First-principles data

Compound & Symmetry & Functional & Remark & Result \\
\hline
Mn2FeCo & Imm2 & LDA & - & orbital magnetic moment μ$_{L}$ of the most magnetic species 0.044 μ_B \\
CoCdO$_{2}$ & P4/nmm, No. 129 & HSE & not the ground state & net magnetic moment μ 0.75 μB/atom \\
C16H20S2 & P-1 & DD-PBE0 & - & calculated E$_{gap}$ 4.55 eV \\
NaAg3HfTe4 & P-43m & HSE & - & calculated E$_{gap}$ 2.56 eV \\